[PBEsol] rhombohedral Sc3Fe8Ga (R3m), Pt on the Fe site (site 2 of 4), x_Pt = 12.5%: DOS within ~0.4 eV of EF = 0.881 states/eV per atom, spin polarization P close to the Fermi level = -17.81 %, M_tot per cell = 10.74 μ_B, largest on-site spin moment = 1.753 μ_B
[PBEsol+D3(BJ)] K2SBr6 (Fm-3m): heat of formation = -1.32 eV/atom
[r2SCAN+SOC] monoclinic HfZrS2Te2 (C2/m), ultrathin sheet, 2-layer: electron work function = 5.04 eV
[HSE06] tetragonal NbRhCoGa (I-4m2): bulk modulus B0 = 228 GPa
[HSE06+D3(BJ)] rhombohedral SnSbSe3 (R-3): optical transition energy (median) = 3.481 eV
[LDA] (001)-oriented tetragonal Hf2TiO6 surface (P42/mnm), film thickness 14.0 Å: computed minimum direct band gap = 2.560 eV
[PBEsol] tetragonal ZrVAg (P4/nmm), Mo on the vanadium site, sublattice concentration 1/8: DOS within ~0.4 eV of EF = 0.865 states/eV per atom
[mBEEF] Cr5B2Ge (I4/mcm), neutral Ge-on-B antisite, 32-atom cell, from the pure elements (remark: doubtful: it includes the strain energy of another functional's geometry): E_form = 2.22 eV
[r²SCAN] (0001)-oriented Ni3Sn-type Ni3In surface, film thickness 10.4 Å: electron work function = 4.71 eV
[PBE0-1/3] triclinic CsBi2Br7 (P-1): computed largest eigenvalue gap in the neighborhood of the Fermi level = 4.972 eV, computed energy separation between the highest filled and lowest empty states = 4.972 eV
[PBEsol+D3(BJ)] BiSbTe2Se, neutral Se-on-Te antisite (site 1 of 4) in a sheet, 20-atom cell, from the pure elements (remark: doubtful: it includes the strain energy of another functional's geometry): E_form = -0.09 eV
[r²SCAN] Au5BiS4 (P-1), (100) surface, 4.0 Å film: DOS within ~0.2 eV of EF = 0.344 states/eV per atom